When Sr2Ga3Al5 in P2 (-3.6% uniaxial strain along [001], other dimensions held) is calculated with GGA-PBEsol, the D(E) averaged from about 0.2 eV below to about 0.2 eV above E_F is 0.222 states/eV per atom, the E(ε) − E(0) is 10.91 meV per atom and the uniaxial stress (+ tensile, − compressive) is -4.657 GPa.